TaMo₃ [Fm3̄m, No. 225] | SCAN | mean atomic volume 16 Å^3/atom
In₄Ga₃P₆Sb [R3m, No. 160] | LDA (remark: doubtful: it includes the strain energy of another functional's geometry) | ΔHf -0.2 eV/atom
HfTaZr₂Ge₂ [P4mm, No. 99] | HSE06 (remark: without LO-TO splitting) | highest optical phonon frequency at Γ 293 cm^-1
Ta4TiNbFe2 [P4/mmm] | LDA | computed band gap 0.0 eV
YRu [P63/mmc] | PET-OMAD-S (machine-learned potential) | G_Hill 44.77 GPa | Young's modulus (Voigt–Reuss–Hill average) 118.3 GPa | energy relative to the CsCl-type phase 50.33 meV atom⁻¹ | νH 0.321 | speed of sound (longitudinal, polycrystalline) 4.888 km s⁻¹ | polycrystalline shear wave velocity 2.508 km s⁻¹
Ni₆AlGaSi₄ [P6/mmm, No. 191] | PET-OMat-S (machine-learned potential) | lowest zone-center optical phonon frequency (negative if imaginary) 89.39 cm^-1
Al₃NiRh [P3m1, No. 156] | LDA | ΔHf -0.7 eV/atom
CdSbSe2Cl [C2/m], on the lattice of CdSbS2Cl | GGA-PBEsol | bulk modulus K 62 GPa
Sr₃Mg₂Cu₂As₄ [P3̄m1, No. 164] | PET-OMat-S+D3(BJ) (machine-learned potential) | C44 42.12 GPa | νH 0.204 | speed of sound (longitudinal, polycrystalline) 4.810 km s⁻¹ | polycrystalline shear wave velocity 2.932 km s⁻¹ | Debye temperature ΘD from the average sound velocity 340.0 K
Lu3O [P63/mcm] | r²SCAN | C33 154.5 GPa | C44 53.76 GPa | νH 0.242 | speed of sound (longitudinal, polycrystalline) 3.660 km s⁻¹ | polycrystalline shear wave velocity 2.136 km s⁻¹ | Debye temperature ΘD from the average sound velocity 253.8 K
Cd₂HgTe₃ [I4/mmm, No. 139] | v2-sregTM | electronic density of states near the Fermi level (within about 0.2 eV) 0.460 states/eV per atom
Pb₃CdSe₄ [P4/mmm, No. 123], (100) plane strained biaxially by +2% | r2SCAN-L | strain energy per atom 6.293 meV atom⁻¹ | average in-plane stress (tensile positive) 1.694 GPa